First-principles data

crystal & symmetry & system & theory & result \\
\hline
tantalum tetratelluride & C2/c & In_Ta, substitution level 1/6 & PBEsol & unit-cell edge length a 9.241 Å; b-axis length 9.199 Å; c lattice constant 6.943 Å; mean distance between the dopant and its 8 nearest neighbours 3.056 Å; volumetric strain based on volume per atom 2.577 % \\
chalcopyrite CuBSe2 & I-42d & Cr_Cu, substitution level 1/8 & r2SCAN & unit-cell edge length a 5.335 Å; c lattice constant 9.634 Å; mean distance between the dopant and its 4 nearest neighbours 2.472 Å; volumetric strain based on volume per atom 1.321 % \\